Computed values

At the Tersoff (force field) level, SiGe (space group C2/c) shows an atomic volume of 21.3 Å^3/atom. According to DFT-r2SCAN, Al3N2As (space group P3m1) (on the lattice of Al3N2P) has a DOS within ~0.2 eV of EF of 0.162 states/eV per atom. According to DFT-PBEsol, beta-cobalt metal has a net magnetic moment μ of 1.62 Bohr magnetons per atom. As measured, it has a saturation moment per atom of 1.753 μB (fcc, 0 K). According to DFT-HSE06, Ga3AlAs2Bi2 (space group Cm) (on the lattice of Ga3AlAs2Sb2) (remark: doubtful: the step to a band edge, which was taken from another method's bands, may not hold here) has a calculated electronic band gap of 0.00 eV. At the DFT-PBE level, TaNbC2 (space group Fd-3m) shows a DOS within ~0.4 eV of EF of 0.339 states/eV per atom and a total energy with respect to the R-3m-ordered phase of -0.051 meV atom⁻¹. At the DFT-PBEsol level, NiCu3 (space group Cmmm) (+2.4% biaxial strain in the (100) plane) shows a DOS within ~0.2 eV of EF of 0.489 states/eV per atom, an avg. Fermi velocity vF of 5.124 10⁵ m/s, a total energy per atom referenced to zero strain of 11.06 meV atom⁻¹ and an average in-plane stress (tensile positive) of 6.963 GPa. According to optB88-vdW, hafnium(IV) telluride (space group P-3m1) (remark: without LO-TO splitting) has a top zone-centre optical mode of 172 cm⁻¹. At the DFT-PBEsol level, Ti4CN3 (space group Pmmm) shows a DOS within ~0.2 eV of EF of 0.386 states/eV per atom. According to DFT (LDA), CoNiGeSi (space group Pmn2_1) has a DOS within ~0.2 eV of EF of 0.352 states/eV per atom. According to PET-OMat-S (machine-learned potential), AuCoSn2 (space group P3m1) has an E_f of -0.12 eV per atom. According to DFT-PBE, hexagonal close-packed aluminium has a unit-cell edge length a of 2.857 angstrom, a c of 4.703 angstrom, a volumetric mass density of 2.695 g/cm3, a mean nearest-neighbour (NN) spacing of 2.857 angstrom, a smallest first-neighbour distance of aluminum of 2.857 angstrom and a largest Al–ligand distance in the first coordination shell of 2.872 angstrom. As measured, Al (Fm-3m) has a density of 2.7 g/cm³ (cast). According to DFT-PBE, lithium metaantimonate (space group R-3) (-1.5% biaxial strain in the (11-20) plane) has a total energy per atom referenced to zero strain of 2.385 meV atom⁻¹ and an average in-plane stress (tensile positive) of -1.971 GPa. At the DFT (LDA) level, zinc germanium diarsenide (space group P-4m2) shows an arithmetic mean of the Voigt and Reuss shear moduli of 37.87 GPa, a polycrystalline Young's modulus (Hill) of 96.65 GPa, a ΔE (vs. I-42d phase) of 28.52 meV atom⁻¹, a Voigt-Reuss-Hill Poisson ratio ν_VRH of 0.276, an aggregate compressional wave velocity VP of 4.729 km s⁻¹ and a transverse sound velocity vt of the polycrystalline aggregate of 2.630 km s⁻¹. When ZnGeAs2 (I-42d) is measured, the transverse speed of sound is 2.73 km/s. At the PBEsol+D3(BJ) level, Ga2SbP2As (space group Imm2) shows a DOS within ~0.2 eV of EF of 0.155 states/eV per atom. At the DFT-PBE level, Er3Ho9Mn2Bi4 (space group Pm) shows an atomic volume of 28.0 Å^3/atom. According to DFT-PBEsol, MgSnSiO5 (space group Amm2) (+2.4% uniaxial strain along [001]) has an electron effective mass of 0.35 m_e.